formula; case; functional; remark; infrared intensity lost (per cell, as that of one line of the same height) [km/mol]
α-cristobalite SiO2(101) with 4.9 single silanols per nm²; "loss peak (mostly the O-H stretch of weakly hydrogen-bonded OH bonded to Si; the higher in wavenumber of 2 such) in the infrared difference spectrum (after less before, reacting groups only, field normal to the surface, 20 cm-1 line width) of the step La-O-H* + HfCl4 → La-O-HfCl3* + HCl (earlier: LaCp3 binds at O-H and loses Cp as CpH, then H2O replaces the grafted group's Cp with OH, releasing CpH (twice)), 1.6 nm² cell"; r2SCAN+rVV10; "not checked against measurements; other bonds also changed, which the equation doesn't show; the product may have lower forms"; 15
pristine Mo(110); loss peak (mostly the symmetric C-H stretch of CH3 bonded to O) in the infrared difference spectrum (after less before, reacting groups only, field normal to the surface, 20 cm-1 line width) of the step OMe* → H2C=O* + H* (earlier: OMe is adsorbed alone), 1.1 nm² cell; r2SCAN+rVV10; "not checked against measurements; the product may have lower forms"; 18
otherwise H-covered Si(110); loss peak (mostly the Si-H stretch of SiH bonded to three Si) in the infrared difference spectrum (after less before, reacting groups only, field normal to the surface, 20 cm-1 line width) of the step Ge2H6(g) → GeH3* + GeH3* (at two bonded surface atoms (bare Ge and bare Ge)), 1.3 nm² cell; r2SCAN+rVV10; "not checked against measurements; the product may have lower forms"; 18